| formula | symmetry | case | functional | conduction-band effective mass [m_e] |
|---|---|---|---|---|
| SnSi₅C₆ | C2, no. 5 | under 15 GPa | r2SCAN | 0.29 |
| GaVC2 | R3m | on the lattice of AlVC2 | AM05 | 0.56 |
| ZrSc₂N₂S₂ | P6̄m2, no. 187 | - | r2SCAN | 0.86 |
| HfZrSr₂O₆ | C2/m, no. 12 | - | PBE | 0.63 |